tetragonal MnCmO4 in #141 was studied in r²SCAN+U, where its Mn 3d orbital occupancy per atom equals 4.8, its barycentre of the filled part of the Mn 3d band referenced to the valence band edge Ev equals -4.39 eV, its occupation number n_6d per Cm atom equals 1.1, its centre of the filled Cm 6d band with respect to the valence band maximum equals -3.69 eV, its occupation number n_5f per Cm atom equals 7.1 and its centre of the filled Cm 5f band with respect to the valence band maximum equals -0.91 eV. orthorhombic RaLa3Ni2O8 in #38 was studied in r²SCAN+U, where its effective density of states for holes at T = 300 K equals 9.8e+19 cm⁻³, its VB1–VB2 splitting in the spin channel of the VBM equals 0.07 eV and its energy separation between the spin-up and spin-down valence-band maxima equals 0.42 eV. Ruddlesden-Popper Sr2ZrO4 was studied in DFT (r2SCAN), where its electron band mass equals 0.56 m₀. rhombohedral AgIrS2 in #166 was studied in DFT (r2SCAN), where its convex hull distance ΔE_hull equals 0.0 meV/atom, its crystal binding energy relative to isolated atoms equals 4.37 eV atom⁻¹, its crystallographic density Dx equals 7.71 g/cm3 and its E_form (SOC) equals -0.396 eV atom⁻¹. HgSc(CO3)2 in P-1 was studied in DFT (r2SCAN), where its B equals 68.2 GPa. monoclinic CsK2InO3 in #12 was studied in DFT (r2SCAN), where its calculated smallest valence-to-conduction band separation at the same k-point equals 2.67 eV. Within DFT (r2SCAN), Sc2O3 in R-3 is found to have a convex hull distance ΔE_hull of 97 meV/atom, a crystal binding energy relative to isolated atoms of 7.08 eV atom⁻¹ and a crystallographic density Dx of 3.72 g/cm3. As measured, Sc2O3 (Ia-3) has a cohesive energy of 7.07 eV per atom (heats of formation). As measured, Sc2O3 (body-centred cubic, Ia-3) has a density of 3.864 g/cm³. C14H18Br2N2O2 in P21/c was studied in r²SCAN+rVV10, where its energy offset between the first and second valence bands equals 0.00 eV. Within r²SCAN+rVV10, tetragonal Cs2GeBr5F in #107 is found to have a formation enthalpy of -1.6 eV atom⁻¹. Ce4N2Se3 in C2/c was studied in DFT (r2SCAN), where its electric field gradient Vzz at N equals 0.56 ×10²¹ V/m², its N-site field-gradient asymmetry parameter equals 0.89, its magnitude of the N quadrupole coupling constant equals 0.275 MHz and its highest N NQR frequency equals 0.268 MHz. Within DFT (r2SCAN), monoclinic Pm4N2S3 in #12 is found to have a mean Pm Bader volume of 18.9 Å³, a mean N Bader volume of 19.1 Å³ and a mean S Bader volume of 32.1 Å³. trigonal cesium aluminum molybdate in #164 was studied in DFT (r2SCAN), where its bulk/shear modulus ratio equals 1.40, its longitudinal elastic wave velocity (vl) equals 4.43 km/s, its shear-wave speed cs equals 2.68 km/s, its mean sound speed equals 2.96 km/s, its ΘD equals 335 K and its κL,min equals 0.79 W/m-K. tetragonal V6MoRu in #123 was studied in DFT (r2SCAN), where its bulk elastic modulus equals 226 GPa. Within r²SCAN+rVV10, CeCu2Se3 in P21/m is found to have a calculated bandgap energy of 0.1 eV. As measured, CeCu2Se3 (phase not stated) has a band gap of 0.22 eV (conductivity and diffuse reflection). tetragonal CaMg6MnO8 in #123 was studied in r²SCAN+U, where its me* (∥ ab) equals 0.36 m₀ and its electron effective mass along the c axis equals 0.35 m₀. Within r²SCAN+rVV10, rhombohedral RbTl2LaI6 in #146 is found to have a mean Bader effective charge QB of Rb of 0.84 e, a mean Bader effective charge QB of Tl of 0.61 e, a mean Bader effective charge QB of La of 1.89 e and a mean Bader effective charge QB of I of -0.66 e.